transition-state theory on PBEsol with r²SCAN+rVV10's prefactor predicts that a single W adatom on Au(111) under 1.5% of biaxial tension (remark: not checked against measurements; the adatom is metastable, as it's lower once it enters or rearranges the surface; the prefactor is assumed, and may be tenfold off) has an exchange rate per path with a surface atom at 25 °C of 1.8e+08 s⁻¹, an exchange rate per path with a surface atom at 100 °C of 1.2e+09 s⁻¹, an exchange rate per path with a surface atom at 250 °C of 1.1e+10 s⁻¹ and an exchange rate per path with a surface atom at 400 °C of 3.5e+10 s⁻¹.

transition-state theory on RPBE with r²SCAN+rVV10's prefactor gives an isolated Ta adatom on strained Cu(100) (in-plane ε_xx = ε_yy = −1.5%) (remark: not checked against measurements; functionals disagree on its spin; the prefactor is assumed, and may be tenfold off) an exchange rate per path with a surface atom at 25 °C of 860 s⁻¹, an exchange rate per path with a surface atom at 100 °C of 69000 s⁻¹, an exchange rate per path with a surface atom at 250 °C of 1e+07 s⁻¹ and an exchange rate per path with a surface atom at 400 °C of 1.6e+08 s⁻¹.